Au2AgSn4 (space group R-3m, No. 166) | PET-MAD-S 1.6 (machine-learned potential) | volume: 24 Å³/atom
La2NiSn4 (space group Amm2, No. 38), (010) facet, 6.8 Å slab | r2SCAN | work function: 3.8 eV